According to PBE, rhombohedral lunar caustic (R-3c, No. 167) (on the lattice of NaNO3) (remark: without LO-TO splitting) has a top optical phonon of 1264 cm-1.
At the PET-OMAD-S+D3(BJ) (machine-learned potential) level, hexagonal MoWS₂Se₂ (P-6m2, No. 187) (-0.5% biaxial strain in the (0001) plane) (remark: without LO-TO splitting) shows a top optical phonon of 456 cm-1.
At the GFN1-xTB (tight binding) level, rhombohedral ordered AlAs₀.₇₅Sb₀.₂₅ (R3m, No. 160) (at 4 GPa) (remark: without LO-TO splitting) shows a top optical phonon of 444 cm-1.
At the PBE level, cubic lithium rhenate(VII) (Fd-3m, No. 227) (remark: without LO-TO splitting) shows a top optical phonon of 976 cm-1.